DFT results

a-SiO2 in the dried state (surface concentration of free OH: 1.4/nm²) with Si sites that are strained and exposed, reaction RuCp2 → Ru(C5H5)* + C5H5* (opening one of the surface's Si-O bonds; RuCp2 = bis(cyclopentadienyl)ruthenium), 1.45 nm² surface unit cell / optB88-vdW//r2SCAN+rVV10 (remark: not checked against measurements; one patch of a glass that a learned potential made; the slab has a lower form) / ΔE_rxn (separated reactants → adsorbed products) -0.22 eV
amorphous HfO2 with 6.7 OH per nm², reaction Hf(NMe2)4 → HfC8H24N4(H)* (in which the surface's O-H bond parts, with what it took from the surface in brackets; Hf(NMe2)4 = tetrakis(dimethylamido)hafnium) at a full inhibitor layer of isopropanol (bound by iPrOH + OH* → C3H7O* + H2O; 5.0 per nm²), 1.19 nm² cell / rev-vdW-DF2//r2SCAN+rVV10 (remark: not checked against measurements; a product has no bond to the surface, and might desorb; one patch of a glass that a learned potential made) / ΔE_rxn (separated reactants → adsorbed products) 0.62 eV
amorphous Si3N4, surface groups: 4.3 NH2/nm² + 4.3 NH/nm², reaction N-H* + HfCl4 → N-HfCl3* + HCl at a full inhibitor layer of (3-aminopropyl)triethoxysilane (bound by APTES → SiC9H22NO3* + H*; 1.7 per nm²), 1.16 nm² surface unit cell / rev-vdW-DF2//r2SCAN+rVV10 (remark: not checked against measurements; its edge-sharing tetrahedra may be unusually reactive; one patch of a glass that a learned potential made; other bonds change too; the reference layer relaxed to a lower form; the slab has a lower form) / ΔE_rxn (separated reactants → adsorbed products) -0.77 eV / energy of the separated products relative to the separated reactants 0.04 eV
amorphous MoO3 with 4.1 OH/nm² (model of the native oxide on Mo), reaction O-H* + Ru(EtCp)2 → O-Ru(EtCp)* + EtCpH (Ru(EtCp)2 = bis(ethylcyclopentadienyl)ruthenium) at a full inhibitor layer of (dimethylamino)trimethylsilane (bound by SiMe3(NMe2) + H* → SiC3H9* + C2H7N; 2.7 per nm²), less one molecule per cell,, 1.46 nm² surface unit cell / r2SCAN+rVV10 (remark: not checked against measurements; one patch of a glass that a learned potential made) / ΔE_rxn (separated reactants → adsorbed products) -0.15 eV / energy of the separated products relative to the separated reactants 1.39 eV
bare Cu(100), reaction Ru(EtCp)2 → C14H17Ru* + H* (by C-H scission; Ru(EtCp)2 = bis(ethylcyclopentadienyl)ruthenium) at a full inhibitor layer of butanethiol (bound by BuSH → C4H9S* + ½ H2; 5.9 per nm²), less one molecule per cell,, 1.01 nm² cell / rev-vdW-DF2//r2SCAN+rVV10 (remark: not checked against measurements; a surface atom is drawn up, over an unknown barrier; the reference layer relaxed to a lower form) / ΔE_rxn (separated reactants → adsorbed products) 1.09 eV
bare Ru(0001), reaction SiH(NMe2)3 → Si(NMe2)3* + H* (SiH(NMe2)3 = tris(dimethylamino)silane) at a full inhibitor layer of butanethiol (bound by BuSH → C4H9S* + ½ H2; 5.7 per nm²), less one molecule per cell,, 1.57 nm² cell / r2SCAN+rVV10 (remark: not checked against measurements) / ΔE_rxn (separated reactants → adsorbed products) 1.25 eV
TiN(100) (clean surface), reaction C4H4N* + H2 → pyrrole + H* at a full inhibitor layer of pyrrole (bound by pyrrole → C4H4N* + ½ H2; 3.9 per nm²), 1.78 nm² surface unit cell / r2SCAN+rVV10 (remark: this method missed its lab check on layers' densities and losses) / ΔE_rxn (separated reactants → adsorbed products) 0.18 eV / energy of the separated products relative to the separated reactants 1.05 eV / E_des of the gaseous product 0.88 eV
clean tungsten (110) surface, reaction Mo(cht)(CO)3 → Mo(cht)(CO)2* + CO* (Mo(cht)(CO)3 = tricarbonyl(cycloheptatriene)molybdenum) at a full inhibitor layer of pyridine (bound by pyridine → C5H4N* + ½ H2; 4.7 per nm²), 1.48 nm² surface unit cell / r2SCAN+rVV10 (remark: not checked against measurements; the inhibitors move aside, over an unknown barrier) / ΔE_rxn (separated reactants → adsorbed products) -0.59 eV